Calculated properties

Compound; Space group; Method; Result
pilsenite (Bi₄Te₃); -; r²SCAN+D4; formation energy per atom -0.20 eV atom⁻¹
ScHf₂Ga₃; Imm2, no. 44; r2SCAN meta-GGA; net magnetization 0.00 μB/atom